Computed values

When Zr4NbGe2Si (space group I4/mcm) is calculated with PBEsol, the ρ is 7.08 g/cm3, the decomposition energy ΔEd (compound minus competing phases) is 69 meV/atom and the N(EF) is 0.83 per eV per atom.
We ran r2SCAN with the coupling to phonons on Nb2Ge (space group I4/mcm) and found that its electronic specific heat coefficient γ calculated with r2SCAN is 8.14 mJ/(mol K²).
When Pd6Ag5Zn (space group Immm) is calculated with r2SCAN, the volume is 15.8 Å3/atom.
We ran r2SCANh on Ni5MnTi2O12 (space group R3) and found that its theoretical lowest direct bandgap is 2.02 eV, its ρ is 5.53 g/cm3 and its decomposition energy ΔEd (compound minus competing phases) is 24 meV/atom.
We ran r2SCAN on Ba4In2Se5 (space group R-3m) and found that its ρ is 5.13 g/cm3, its decomposition energy ΔEd (compound minus competing phases) is 35 meV/atom and its E_coh per atom is 4.15 eV/atom.
We ran HSE06 on MgTi2Ta2O10 (space group P42/mnm) and found that its magnetization M is 0.00 μB/atom.
When Sc21Zr6N26 (space group R-3m) is calculated with r2SCAN, the magnetization M is 0.00 μB/atom.
We ran HSE06 on SrO2 (space group I4/mmm) and found that its theoretical band gap Eg is 4.67 eV.
We ran r2SCAN+rVV10 on ZnBe3Se4 (space group P-4m2) (temperature: 300) and found that its κph ∥ c (300 K, BTE, r2SCAN) is 17.08 W/m-K.
When a LiMg4InSi(112) slab (space group P4/mmm) is calculated with r2SCAN, the work function is 3.86 eV.
When ScSe (space group P63/mmc) is calculated with PBEsol, the E_form is -1.69 eV/atom.
When BeB2O4 (space group Pmn21) is calculated with HSE06, the theoretical lowest direct bandgap is 9.73 eV.